Q: What does r²SCAN-D4//ωB97X-D3(BJ) give for the gas-phase dissociative electron attachment e⁻ + WOF4(NHMe2) → WF4(NHMe2)⁻ (as loosely held pieces) + O (remark: not checked against measurements; a ground state's spin is unsure)?
A: The E_th (thermochemical, 0 K) is 6.75 eV.

Task: estimate the rev-vdW-DF2 result for HCHO adsorbed on Mo/N-terminated β-Mo2N(001) (remark: this method missed its lab check).
Answer: E_ads (negative if bound) -2.32 eV and E_form (ref. CH4(g), H2O(g), H2(g)) 0.02 eV

Task: estimate the CCSD(T)//ωB97X-D3(BJ) result for the gas-phase dissociation MoO2(OMe) → MoO(OMe) + O (remark: not checked against measurements; some of this molecule's thresholds have a large triples correction).
Answer: bond dissociation energy at 0 K 6.40 eV

Q: What does r²SCAN-D4//ωB97X-D3(BJ) give for the gas-phase silylation reaction MoOCl4 + Si2H6 → MoO(SiH3)Cl3 + SiH3Cl (remark: not checked against measurements)?
A: The enthalpy of reaction at 298 K is -34.5 kJ/mol.